DFT results

Cs3Sr2PaS6 (C2/m) by r2SCAN+rVV10 shifted to the HSE06 gap → refractive index at long wavelengths 2.06, electronic permittivity 4.24, refractive index at 589 nm 2.14, birefringence at long wavelengths 0.019, birefringence at 589 nm 0.025, Abbe number 16
V2Mn2BaO8 (R-3) by r2SCAN+U shifted to the HSE06 gap → refractive index at long wavelengths 2.11, electronic permittivity 4.44, refractive index at 589 nm 2.20, birefringence at long wavelengths 0.005, birefringence at 589 nm 0.014, Abbe number 16
NaCmPo2 (R-3m) by r2SCAN+rVV10 shifted to the HSE06 gap → refractive index at long wavelengths 2.90, electronic permittivity 8.44, refractive index at 589 nm 3.56, birefringence at long wavelengths 0.264, birefringence at 589 nm 0.604, onset of direct absorption at 1 per μm 1.73 eV
AuO (P21/c) by r2SCAN shifted to the HSE06 gap → refractive index at long wavelengths 3.10, electronic permittivity 9.60, refractive index at 589 nm 3.68, birefringence at long wavelengths 0.689, birefringence at 589 nm 0.518, onset of direct absorption at 1 per μm 1.34 eV
InAuSe2 (P-1) by r2SCAN+rVV10 shifted to the HSE06 gap → refractive index at long wavelengths 2.87, electronic permittivity 8.23, refractive index at 589 nm 3.29, birefringence at long wavelengths 0.297, birefringence at 589 nm 0.374, onset of direct absorption at 1 per μm 1.75 eV
Ca4SbAsI2 (P2/m) by r2SCAN+rVV10 shifted to the HSE06 gap → refractive index at long wavelengths 2.46, electronic permittivity 6.07, refractive index at 589 nm 2.80, birefringence at long wavelengths 0.041, birefringence at 589 nm 0.147, onset of direct absorption at 1 per μm 2.19 eV
Mn5(HAsO4)2(AsO4)2·4H2O (C2/c) by r2SCAN+U shifted to the HSE06 gap → refractive index at long wavelengths 1.71, electronic permittivity 2.94, refractive index at 589 nm 1.74, birefringence at long wavelengths 0.009, birefringence at 589 nm 0.010, Abbe number 45 [experiment: refractive index 1.713 (villyaellenite, at 589 nm, least principal value)]
BaTb2PdO5 (P4/mbm) by r2SCAN shifted to the HSE06 gap → refractive index at long wavelengths 2.15, electronic permittivity 4.62, refractive index at 589 nm 2.20, birefringence at long wavelengths 0.079, birefringence at 589 nm 0.096, Abbe number 29
Rh2HgS4 (Fd-3m) by r2SCAN shifted to the HSE06 gap → refractive index at long wavelengths 3.34, electronic permittivity 11.1, refractive index at 589 nm 4.34, onset of direct absorption at 1 per μm 1.98 eV, calculated onset above band gap 0.29 eV, onset of direct absorption at 10 per μm 2.20 eV
UBa2Li3Se6 (C2/m) by r2SCAN+rVV10 shifted to the HSE06 gap → refractive index at long wavelengths 2.37, electronic permittivity 5.62, refractive index at 589 nm 2.64, birefringence at long wavelengths 0.031, birefringence at 589 nm 0.046, onset of direct absorption at 1 per μm 2.40 eV
P2-NaCoO2 (P63/mmc) by r2SCAN+U shifted to the HSE06 gap → refractive index at long wavelengths 2.13, electronic permittivity 4.53, refractive index at 589 nm 2.21, birefringence at long wavelengths 0.233, birefringence at 589 nm 0.265, Abbe number 19
Cu2TlRbCl4 (I222) by r2SCAN+rVV10 shifted to the HSE06 gap → refractive index at long wavelengths 1.89, electronic permittivity 3.57, refractive index at 589 nm 1.94, birefringence at long wavelengths 0.016, birefringence at 589 nm 0.019, Abbe number 22
CeGdH2Br4 (P-6m2) by r2SCAN+rVV10 shifted to the HSE06 gap → refractive index at long wavelengths 1.91, electronic permittivity 3.65, refractive index at 589 nm 1.94, birefringence at long wavelengths 0.077, birefringence at 589 nm 0.088, Abbe number 41
Tl3FrCl4 (Cmmm) by r2SCAN+rVV10 shifted to the HSE06 gap → refractive index at long wavelengths 1.94, electronic permittivity 3.76, refractive index at 589 nm 2.00, birefringence at long wavelengths 0.005, birefringence at 589 nm 0.005, Abbe number 20
USe2Cl2 (C2/m) by r2SCAN+rVV10 shifted to the HSE06 gap → refractive index at long wavelengths 2.31, electronic permittivity 5.34, refractive index at 589 nm 2.68, birefringence at long wavelengths 0.195, birefringence at 589 nm 0.306, onset of direct absorption at 1 per μm 2.09 eV
Y2SmPmN4 (P2/m) by r2SCAN shifted to the HSE06 gap → refractive index at long wavelengths 3.19, electronic permittivity 10.2, refractive index at 589 nm 2.84, birefringence at long wavelengths 0.018, birefringence at 589 nm 0.013, onset of direct absorption at 1 per μm 1.06 eV